Formula & Functional & Remark & Energy relative to the free gas (chemisorbed) [eV] \\
\hline
single NO molecule on freestanding graphene with a pore formed by removing one six-carbon ring and capping each of the 6 edge atoms with one H & HSE06-D3(BJ) on r²SCAN+rVV10 geometries & r2SCAN+rVV10 missed its lab check on the few such cases measured; bonds of the sheet break open; the molecule pulls one of the sheet's atoms from its place; one such state, which may not be the lowest & 0.319 \\
one NH₃ molecule on free-standing monolayer 1H-MoS₂, one-ring hole (three Mo plus three S columns) & HSE06-D3(BJ) on r²SCAN+rVV10 geometries & r2SCAN+rVV10 missed its lab check on the few such cases measured; the empty sheet may be in a higher spin state; one such state, which may not be the lowest & -2.36 \\